DFT results

According to r²SCAN, an In atom (with a share of the trapped electrons; neighbours O at 2.10, 2.11, 2.12 and 2.51 Å; nearest metal Ga at 2.76 Å; 1.8 Å from the defect) at an O vacancy (charge 0; the missing O was bonded to 1 In, 1 Ga and 2 Zn; nearest metals Ga at 1.7 Å, In at 1.8 Å, Zn at 2.5 Å, Zn at 2.6 Å and Ga at 3.4 Å) in amorphous InGaZnO$_4$ cooled from the melt at 270 K/ps (remark: a learned potential made the glass) has a change in s-orbital occupation in the atomic sphere relative to the same atom in the defect-free structure of 0.07.
At the scalar-relativistic PBE0 level, an isolated pair of neutral Ar and Xe atoms (lowest electronic state found, head-on collision, by centre-of-mass energy) (remark: the same calculation in r2SCAN missed its lab check on noble gases' repulsion below 80 eV) shows a minimum approach distance at an energy of 1 eV of 2.705 angstrom, a minimum approach distance at an energy of 3 eV of 2.359 angstrom, a minimum approach distance at an energy of 10 eV of 1.953 angstrom, a minimum approach distance at an energy of 30 eV of 1.562 angstrom, a minimum approach distance at an energy of 100 eV of 1.185 angstrom and a minimum approach distance at an energy of 300 eV of 0.872 angstrom.
According to rev-vdW-DF2, the band of the Si-Cl stretch of Cl bonded to Si (mixed with the skeletal bend at Si bonded to two C, Cl and O; one mode per cell) at the reacting site after the step O-H* + SiMe3Cl → O-SiMe2Cl* + CH4 on amorphous SiO$_2$ with 4.1 OH/nm² (1.5 nm² per periodic cell) (remark: not checked against measurements; one small patch, and a learned potential made the glass; the product may have lower forms; less sure, as it couples to atoms that were held) has a surface-normal component of the infrared intensity per cell of 2.9 km/mol.
According to r²SCAN+rVV10, SiH2(NMe2)2 adsorbed on fluorinated monoclinic HfO2(-111), with 18.3 F per nm² (not dissociated, surface concentration 0.76E14 cm-2) (remark: the surface is metastable, as it has a lower form; a bond of the surface opens) has a surface deformation energy of 1.43 eV, an E(adsorbate in adsorbed geometry) − E(relaxed free adsorbate) of 0.50 eV, an interaction energy of the deformed adsorbate and surface of -3.25 eV and a ΔE$_c$,nl on adsorption (nonlocal dispersion term) of -0.37 eV.
At the transition-state theory on rev-vdW-DF2//r²SCAN+rVV10 level, the reaction Mo(PhEt)2 → C16H19Mo* + H* (by C-H scission; Mo(PhEt)2 = bis(ethylbenzene)molybdenum) on clean Ru(0001) (lateral cell area 1.01 nm², under 10 Pa of gas) (remark: this method missed its lab check on sticking probabilities; crowded by its periodic images; the adsorbed molecule has a nearly broken bond) shows an Arrhenius activation energy E$_a$ with the adsorbed state as initial state, T = 250 °C of 0.23 eV and a log10 k$_{fwd}$ (k$_{fwd}$ in s⁻¹, adsorbed reactant) at 250 °C of 12.2.
According to r²SCAN+rVV10, the reaction GeCl2(g) → GeCl2* (addition to dangling bonds; the Ge atom bridges the two sites) at the two atoms of the upper terrace's last dimer (bare Si and bare Si) on clean Si(001)-2x1, rebonded SB-stepped (in-plane supercell area 4.73 nm²) (remark: this method missed its lab check on barriers; a lower path may exist; other bonds change too; the steps were kept buckled, though a level form with spins is lower in some methods) has a transition state energy with respect to the isolated reactants of -1.11 eV and a reverse barrier of 0.64 eV.